1. Zr4N4SO [Cm, monoclinic]: SevenNet-0+D3(BJ) (machine-learned potential) formation energy per atom -1.80 eV per atom
2. TiV4Si3 [I4/mcm, tetragonal], (001) in-plane biaxial strain of +2.4%, no out-of-plane cell relaxation: MACE-MPA-0 (machine-learned potential) ΔE vs. the undeformed cell 22.19 meV per atom, mean biaxial stress (tension positive) 10.34 GPa
3. In2AlP3 [I-4m2, tetragonal]: MACE-MPA-0 (machine-learned potential) volume per atom 24.5 Å³ per atom
4. VBr2 [P-3m1]: PBE+U (remark: not the ground state) magnetization M 1.00 μB per atom